r2SCAN+SOC gives orthorhombic ordered TaAl<sub>1.5</sub>In<sub>0.5</sub> (Fmmm) a formation energy per atom of 0.06 eV/atom.
DFT-r2SCAN predicts that orthorhombic ordered BaSe<sub>0.25</sub>Te<sub>0.75</sub> (Pmmm) (under 4.5 GPa) has a longest Ba–neighbour distance in the first coordination sphere of 3.443 Å and a change in cell volume of -10.38 %.
r2SCAN+D3(BJ) gives monoclinic Au<sub>5</sub>W (P2/m) (remark: doubtful: the cells may be in different spin or electronic states, so their differences needn't come from the stated change) a volume per atom of 16.9 Å³/atom.
TASK gives monoclinic Cu<sub>2</sub>Se (C2/m) a N(E) within ~0.2 eV of E<sub>F</sub> of 0.117 states/eV per atom.
DFT-PBEsol predicts that rhombohedral GaSc<sub>3</sub>YN<sub>5</sub> (R3m) (remark: doubtful) has an average κ<sub>L</sub> at 300 K of 6.399 W m⁻¹ K⁻¹, a κ<sub>L</sub> (⊥ c, 300 K) of 7.828 W m⁻¹ K⁻¹, a lattice thermal conductivity parallel to c (300 K) of 3.539 W m⁻¹ K⁻¹ and a κ<sub>l</sub>,avg (300 K, no isotope scattering) of 6.413 W m⁻¹ K⁻¹.
DFT-r2SCAN gives monoclinic Al<sub>2</sub>GaInP<sub>4</sub> (Cm) (-4.5% biaxial strain in (001), no Poisson relaxation) an ε(0) of 10.2.
MS-B86bl gives BaGaSi (P-6m2) a volume per atom of 27.0 Å³/atom.
optB88-vdW gives monoclinic ordered Mg<sub>0.5</sub>Zn<sub>0.5</sub>O (Cm) a volume per atom of 12.2 Å³/atom.
PET-OMat-S (machine-learned potential) predicts that monoclinic BAl<sub>3</sub>P<sub>2</sub>Sb<sub>2</sub> (Cm) has an isotropic shear modulus μ (Hill approximation) of 36.68 GPa, a Hill-averaged Young's modulus of 93.57 GPa, a Poisson's ratio from the Hill-averaged bulk and shear moduli of 0.276, an empirically estimated Vickers hardness of 5.539 GPa, a longitudinal sound velocity v<sub>l</sub> (polycrystalline) of 5.666 km/s and a polycrystalline transverse sound velocity of 3.154 km/s.
WC predicts that γ′-AlNi<sub>3</sub> (Pm-3m) has a total magnetic moment per atom of 0.10 Bohr magnetons per atom. In experiments on AlNi3 (Pm-3m), the saturation moment per atom is 0.0563 μB (magnetization measurement).
DFT (LDA) predicts that trigonal MgCa<sub>2</sub>S<sub>3</sub> (P-3m1) has a harmonic mean of the directional hole effective masses of 0.503 m_e.
HSE06+D3(BJ) gives trigonal Zr<sub>2</sub>Hf<sub>3</sub>S<sub>6</sub>Se<sub>4</sub> (P3m1) a lowest optical-branch frequency at the BZ center (negative for an imaginary mode) of 16.67 cm-1.
DFT-PBEsol predicts that Ba2SrAs2O8 (R-3m) has a single-crystal elastic constant C33 of 173.2 GPa, a single-crystal elastic constant C44 of 34.92 GPa, a Poisson's ratio from the Hill-averaged bulk and shear moduli of 0.304, a longitudinal sound velocity v<sub>l</sub> (polycrystalline) of 4.870 km/s, a polycrystalline transverse sound velocity of 2.583 km/s and a Θ<sub>D</sub> (elastic) of 348.4 K.
PBEsol+DMFT gives tetragonal GaTiSc<sub>2</sub>O (P4/mmm) a computed E<sub>gap</sub> of 0.00 eV.
vdW-DF gives chalcopyrite CuBS<sub>2</sub> (uniaxial strain ε = +1% along [110]) a ΔE vs. the undeformed cell of 0.614 meV per atom and an axial stress under uniaxial loading (tensile positive) of 1.270 GPa.
r2SCAN+D3(BJ) predicts that trigonal BiSeCl (P3m1) (remark: without LO-TO splitting) has a highest-frequency Γ mode without LO–TO splitting of 194 cm-1.
DFT-PBEsol gives CaSeO4 (Pmn21) a formation energy per atom of -1.70 eV/atom. When CaSeO4 (phase not stated) is measured, the formation enthalpy is -1120 kJ/mol.
DFT-PBEsol predicts that TaCrMn (Imma) has a total magnetic moment per atom of 0.25 Bohr magnetons per atom.
DFT-r2SCAN predicts that rhombohedral ordered Mg<sub>0.5</sub>Cd<sub>0.5</sub>S (R3m) (-1.5% (0001) biaxial strain) has a ΔE vs. the undeformed cell of 3.806 meV per atom and an average of the two in-plane principal stresses (tension taken as positive) of -1.607 GPa.
optB86b-vdW gives tetragonal ZnPb<sub>4</sub>S<sub>5</sub> (I4) a computed E<sub>gap</sub> of 1.12 eV.
DSH gives tetragonal CdZnMg<sub>2</sub>Se<sub>4</sub> (I-4) a computed E<sub>gap</sub> of 3.37 eV.
RPA@r2SCAN predicts that rhombohedral TaBS (R-3m) has a formation energy per atom of -1.05 eV/atom.
r2SCAN0 predicts that cubic ZrAu<sub>3</sub>NaTe<sub>4</sub> (P-43m) has a computed direct gap E<sub>g</sub>,dir of 2.452 eV.
PET-MAD-S 1.6 (machine-learned potential) predicts that tetragonal InBa<sub>2</sub> (I4/mcm) has a lowest optical-branch frequency at the BZ center (negative for an imaginary mode) of -58.62 cm-1.